Formula & System & Functional & Remark & Net Co growth per cycle (400 °C) [atoms/nm²] & Net Si growth per cycle (400 °C) [atoms/nm²] \\
\hline
AB-type thermal ALD process for CoSi$_{2}$ (A = Co(acac)2, B = SiH$_{3}$N(CH$_{3}$)$_{2}$) on CoSi$_{2}$(111) with Si termination & doses: 10 Pa for 2 s then 100 Pa for 10 s, with 5 s purges, acac: acetylacetonate & a mean-field microkinetic model on optB88-vdW//rev-vdW-DF2 (worse than guessing on published processes) & this model missed its lab check; growth from the precursor alone may be false; the model has no sink for the precursor's carbon, so any that stays limits growth; saturation is unsure, as dense layers rebuild the surface; no growth of CoSi2, with solid SiO2 favoured; that may be false, as this functional puts deposition too far uphill & 0.00 & 0.0052 \\
thermal ALD of CoSi on Co/Si-terminated CoSi(100) from CoH(PF3)4, then SiHCl3, then H2 & doses: 10 Pa for 2 s then 100 Pa for 10 s then 100 Pa for 10 s, with 5 s purges & a mean-field microkinetic model on RPBE//rev-vdW-DF2 (worse than guessing on published processes) & this model missed its lab check; growth from the precursor alone may be false; etching; that may be false, as this functional puts deposition too far uphill; etching may be this functional's error & -2.2 & -2.2 \\